{"formula": "the intermediate in the aqueous cleavage of the Ge-Sn bond of GeH2(OH)-SnH3 (a cluster model of GeSn) by F⁻", "case": "3 further explicit waters, etchant at 1 mol/L, direct path with no adduct; at this point: with the bond broken and a new group on the center", "xc": "ωB97M-V/SMD//B3LYP-D4", "intrinsic atomic orbital charge on the leaving Sn [e]": -0.20}